Computed values

Q: What does DFT-PBE give for the potassium cadmium arsenide K<sub>4</sub>CdAs<sub>2</sub> in No. 166?
A: The computed minimum direct band gap is 0.801 eV.